First-principles data

compound  symmetry  system  method  remark  magnetic moment [μB per atom]
Pd2Ti3  P4/mmm  -  rMS-RPBEl  -  0.20
Co3Ni  P63/mmc  (0001) surface, 7.9 Å film  GGA-PBEsol  -  1.43
CoIrRu2  P-6m2  (11-20) slab, 5.3 Å thin film  r²SCAN  -  1.00
CuNi3Co3  P63/m  -  HSE  -  1.19
CuAgF6  R-3  (10-10) slab, 6.1 Å thin film  r²SCAN  -  0.12
Ir2VTe3Se3  Cm  -  GGA-PBEsol  -  0.11
Co8FeRu5Ni2  I-42m  -  GGA-PBEsol  -  0.54
monoclinic WNiO4  -  -  HLE16  not the ground state  0.33
Co5Ru4  I4/mmm  -  GGA-PBEsol  -  0.12
Ni5Pt4  I4/mmm  -  HSE  doubtful: the cells may be in different spin or electronic states, so their differences needn't come from the stated change  0.71
D022 Al3V  -  (100) slab, 7.5 Å thin film  r²SCAN  -  0.20
Ca3CoMnO6  R-3c  -  r²SCAN0  -  0.55
K2PuCl6  C2/m  (110) surface, 5.9 Å film  GGA-PBEsol  -  0.44
Fe3HoBC  P63/mmc  -  r²SCAN  -  1.27
NiFe2Se4  C2/m  (110) surface, 9.9 Å film  r²SCAN+rVV10  doubtful  0.78
Co3Ru3Ge2Si  P-62m  -  PBEsol+SOC  -  0.62
YMn2Ga4  I4/mmm  -  GGA-PBEsol  -  0.56
Y2MgS3  -  (100)-cut slab, roughly 8 Å in thickness, a {110} face of the cubic parent, outermost yttrium substituted with dysprosium  GGA-PBEsol  -  0.80
Cu2Ag2TeO6  -  (010)-cut slab, ~9 Å thick, indexed on the ordered crystal's axes  BEEF-vdW  not the ground state  0.18
FeYbGe  C2/m  -  GGA-PBEsol  -  0.39
ZnCoHfSc  P4mm  (110) slab, 9.0 Å thin film  r²SCAN+rVV10  -  0.02
AgRhTi4  -  (110)-cut slab, ~8 Å thick, outermost Rh replaced by Ir  GGA-PBEsol  -  0.24
MnAgSe2  R3m  (11-20) slab, 5.5 Å thin film  LDA  not the ground state  0.98
Co3Si  Cmcm  (010) slab, 7.3 Å thin film  r²SCAN  -  1.02